First-principles data

InAl2As3 (Imm2), at 1 GPa / PBEsol0 / computed band gap 2.5 eV
K4AuHCl2 (P2/m) / r²SCAN+D3(BJ)-ATM / computed band gap 3.0 eV
Sr2As2O2S3 (C2/m) / PBEsol+D3(BJ) / computed band gap 1.1 eV
Hf3SeS4Te (P1) / HSE06+D3 / computed band gap 1.3 eV
RhPtNiAl3 (P3m1), under biaxial strain of -4.5% in the (0001) plane / DFT-PBEsol / computed band gap 0.0 eV
ordered TlCd0.5Zn0.5F3 (P4/mmm), under biaxial strain of +1.2% in the (001) plane / hybrid DFT (HSE06) / computed band gap 5.1 eV
ordered In0.4Al0.6N (R3m), ε_biax = +2% in the (0001) plane, all other strains zero / DFT (r2SCAN) / computed band gap 1.4 eV
ordered Sn0.5Si0.5O2 (Cmmm), under biaxial strain of -4.5% in the (001) plane / DFT (r2SCAN) / computed band gap 3.8 eV
ZnY2ScC (P4/mmm) / hybrid DFT (HSE06) / computed band gap 0.0 eV
ordered Sr0.5Ca0.5O (P4/mmm), at p = 6 GPa / AM05 / computed band gap 3.2 eV
Hf2Ti3Rh (R-3m) / DFT (r2SCAN) / computed band gap 0.0 eV
ZrRuFeSn (F-43m), +2.4% uniaxial strain along [110] / HSEsol / computed band gap 1.0 eV